Simulation summary

Calculations on RbAgO (space group I4/mmm) (biaxially strained by -1.5% in the (001) plane) with HSE06@PBE yield a calculated band-gap energy of 3.03 eV.
Calculations on FeCoB2 (space group Amm2) (uniaxially strained by -2% along [100]) with DFT (LDA) yield a calculated band-gap energy of 0.00 eV.
Calculations on Mg2AsI (space group R3m) with WC yield a calculated band-gap energy of 0.68 eV.
With TPSS, we obtain for CsAu3O2 (space group P-3m1) (-0.75% biaxial strain in the (10-10) plane) a calculated band-gap energy of 2.03 eV.